First-principles data

compound, system, theory, remark, result
isolated neutral Rb–La atom pair, "lowest electronic state found, classical scattering by the repulsive part of the potential, by centre-of-mass energy", scalar-relativistic PBE0, not checked against measurements, σm at 100 eV 5.90 Å²; σm at 300 eV 3.56 Å²; σm at 1000 eV 1.88 Å²; σm at 3000 eV 0.997 Å²
isolated neutral Be–Pb atom pair, "lowest electronic state found, classical scattering by the repulsive part of the potential, by centre-of-mass energy", scalar-relativistic r2SCAN, not checked against measurements, σm at 100 eV 2.75 Å²; σm at 300 eV 1.53 Å²; σm at 1000 eV 0.698 Å²; σm at 3000 eV 0.304 Å²
isolated neutral Cr–Rh atom pair, "lowest electronic state found, classical scattering by the repulsive part of the potential, by centre-of-mass energy", scalar-relativistic PBE0, not checked against measurements, σm at 100 eV 3.65 Å²; σm at 300 eV 2.37 Å²; σm at 1000 eV 1.36 Å²; σm at 3000 eV 0.716 Å²
isolated neutral K–Cr atom pair, "lowest electronic state found, classical scattering by the repulsive part of the potential, by centre-of-mass energy", scalar-relativistic Hartree-Fock, not checked against measurements, σm at 100 eV 3.46 Å²; σm at 300 eV 1.92 Å²; σm at 1000 eV 0.964 Å²; σm at 3000 eV 0.448 Å²
an isolated pair of neutral Pd and Bi atoms, "lowest electronic state found, classical scattering by the repulsive part of the potential, by centre-of-mass energy", scalar-relativistic MP2, not checked against measurements, σm at 100 eV 5.76 Å²; σm at 300 eV 3.83 Å²
isolated neutral Be–Nb atom pair, "lowest electronic state found, classical scattering by the repulsive part of the potential, by centre-of-mass energy", scalar-relativistic PBE0, not checked against measurements, σm at 100 eV 2.23 Å²; σm at 300 eV 1.20 Å²; σm at 1000 eV 0.529 Å²; σm at 3000 eV 0.212 Å²
isolated neutral Mn–Rb atom pair, "lowest electronic state found, classical scattering by the repulsive part of the potential, by centre-of-mass energy", scalar-relativistic Hartree-Fock, not checked against measurements, σm at 100 eV 4.13 Å²; σm at 300 eV 2.46 Å²; σm at 1000 eV 1.31 Å²; σm at 3000 eV 0.651 Å²
isolated neutral Ca–Ru atom pair, "lowest electronic state found, classical scattering by the repulsive part of the potential, by centre-of-mass energy", scalar-relativistic PBE0, not checked against measurements, σm at 100 eV 3.74 Å²; σm at 300 eV 2.38 Å²; σm at 1000 eV 1.32 Å²; σm at 3000 eV 0.654 Å²
isolated neutral Ti–Zr atom pair, "lowest electronic state found, classical scattering by the repulsive part of the potential, by centre-of-mass energy", scalar-relativistic r2SCAN, not checked against measurements, σm at 100 eV 3.86 Å²; σm at 300 eV 2.43 Å²; σm at 1000 eV 1.31 Å²; σm at 3000 eV 0.647 Å²
isolated neutral N–N diatomic system, "lowest electronic state found, classical scattering by the repulsive part of the potential, by centre-of-mass energy", scalar-relativistic PBE0, not checked against measurements, σm at 100 eV 1.10 Å²; σm at 300 eV 0.628 Å²; σm at 1000 eV 0.235 Å²; σm at 3000 eV 0.0775 Å²
isolated neutral Nb–Os atom pair, "lowest electronic state found, classical scattering by the repulsive part of the potential, by centre-of-mass energy", scalar-relativistic r2SCAN, not checked against measurements, σm at 100 eV 4.69 Å²; σm at 300 eV 3.23 Å²; σm at 1000 eV 1.93 Å²; σm at 3000 eV 1.08 Å²
isolated neutral Cu–Tc atom pair, "lowest electronic state found, classical scattering by the repulsive part of the potential, by centre-of-mass energy", scalar-relativistic CCSD(T), "not checked against measurements; less sure, as one determinant describes the pair poorly", σm at 100 eV 3.91 Å²; σm at 300 eV 2.46 Å²; σm at 1000 eV 1.39 Å²; σm at 3000 eV 0.758 Å²
isolated neutral Cr–Te atom pair, "lowest electronic state found, classical scattering by the repulsive part of the potential, by centre-of-mass energy", scalar-relativistic Hartree-Fock, not checked against measurements, σm at 100 eV 4.74 Å²; σm at 300 eV 2.91 Å²; σm at 1000 eV 1.49 Å²; σm at 3000 eV 0.775 Å²
isolated neutral P–K atom pair, "lowest electronic state found, classical scattering by the repulsive part of the potential, by centre-of-mass energy", scalar-relativistic MP2, not checked against measurements, σm at 100 eV 3.38 Å²; σm at 300 eV 1.91 Å²; σm at 1000 eV 0.815 Å²; σm at 3000 eV 0.351 Å²
isolated neutral Mg–Hf atom pair, "lowest electronic state found, classical scattering by the repulsive part of the potential, by centre-of-mass energy", scalar-relativistic r2SCAN, not checked against measurements, σm at 100 eV 3.81 Å²; σm at 300 eV 2.21 Å²; σm at 1000 eV 1.13 Å²; σm at 3000 eV 0.567 Å²
isolated neutral B–Ar atom pair, "lowest electronic state found, classical scattering by the repulsive part of the potential, by centre-of-mass energy", scalar-relativistic MP2, not checked against measurements, σm at 100 eV 2.07 Å²; σm at 300 eV 1.02 Å²; σm at 1000 eV 0.393 Å²; σm at 3000 eV 0.144 Å²
isolated neutral Al–Mn atom pair, "lowest electronic state found, classical scattering by the repulsive part of the potential, by centre-of-mass energy", scalar-relativistic PBE0, not checked against measurements, σm at 100 eV 2.97 Å²; σm at 300 eV 1.73 Å²; σm at 1000 eV 0.789 Å²; σm at 3000 eV 0.359 Å²
isolated neutral Kr–Sr atom pair, "lowest electronic state found, classical scattering by the repulsive part of the potential, by centre-of-mass energy", scalar-relativistic Hartree-Fock, not checked against measurements, σm at 100 eV 5.44 Å²; σm at 300 eV 3.11 Å²; σm at 1000 eV 1.56 Å²; σm at 3000 eV 0.814 Å²
isolated neutral He–Ru atom pair, "lowest electronic state found, classical scattering by the repulsive part of the potential, by centre-of-mass energy", scalar-relativistic CCSD(T), not checked against measurements, σm at 100 eV 1.52 Å²; σm at 300 eV 0.794 Å²; σm at 1000 eV 0.331 Å²
isolated neutral S–Ca atom pair, "lowest electronic state found, classical scattering by the repulsive part of the potential, by centre-of-mass energy", scalar-relativistic ωB97M-V, not checked against measurements, σm at 100 eV 3.39 Å²; σm at 300 eV 1.97 Å²; σm at 1000 eV 0.867 Å²; σm at 3000 eV 0.377 Å²
isolated neutral C–Al atom pair, "lowest electronic state found, classical scattering by the repulsive part of the potential, by centre-of-mass energy", scalar-relativistic r2SCAN, not checked against measurements, σm at 100 eV 1.75 Å²; σm at 300 eV 0.866 Å²; σm at 1000 eV 0.358 Å²; σm at 3000 eV 0.126 Å²
isolated neutral Mn–Hg atom pair, "lowest electronic state found, classical scattering by the repulsive part of the potential, by centre-of-mass energy", scalar-relativistic MP2, not checked against measurements, σm at 100 eV 4.70 Å²; σm at 300 eV 2.88 Å²
isolated neutral Na–Ca atom pair, "lowest electronic state found, classical scattering by the repulsive part of the potential, by centre-of-mass energy", scalar-relativistic LDA, not checked against measurements, σm at 100 eV 2.90 Å²; σm at 300 eV 1.48 Å²; σm at 1000 eV 0.684 Å²; σm at 3000 eV 0.284 Å²
an isolated pair of neutral Pt and Hg atoms, "lowest electronic state found, classical scattering by the repulsive part of the potential, by centre-of-mass energy", scalar-relativistic PBE0, not checked against measurements, σm at 100 eV 5.96 Å²; σm at 300 eV 3.97 Å²; σm at 1000 eV 2.34 Å²; σm at 3000 eV 1.36 Å²